Calculated properties

Hf₂GaAs₃ in #115 by r²SCAN -> density of electronic states at εF 0.28 per eV per atom
Ni₅CuAl₄ in #123 by r²SCAN -> density of electronic states at εF 0.40 per eV per atom
Au₆Zn₈Ge in #148 by r²SCAN -> density of electronic states at εF 0.25 per eV per atom
NbMnP in #189 by r²SCAN -> density of electronic states at εF 0.44 per eV per atom
CaGa in I4/mmm by r²SCAN -> density of electronic states at εF 0.49 per eV per atom
Ba₂MgAu in #38 by r²SCAN -> density of electronic states at εF 0.75 per eV per atom
Zr₃Ge₂ in #127 by r²SCAN -> density of electronic states at εF 0.76 per eV per atom
La3YGe2 in Immm by r²SCAN -> density of electronic states at εF 0.66 per eV per atom
Ba₂YS₃ in #164 by r²SCAN+rVV10 -> density of electronic states at εF 0.27 per eV per atom
SrNiGeSi₂ in #107 by r²SCAN -> density of electronic states at εF 0.32 per eV per atom
Sc₆RuGa₅ in #65 by r²SCAN -> density of electronic states at εF 0.35 per eV per atom
La₂Pd₄Ge₃Si in #115 by r²SCAN -> density of electronic states at εF 0.52 per eV per atom